First-principles data

interstitial O at the Σ23 (5 -14 3)/(-5 -13 6) asymmetric GB of bcc Mo, θ = 40.5°, 86 sites prescreened with a machine-learned potential, this one at rank 63 from the most stable, 0.66 solute atoms per square nanometre | r2SCAN (remark: not checked against measurements; it moved off that site as it relaxed) | binding energy relative to the solute's most stable bulk Mo site, negative when bound: -1.56 eV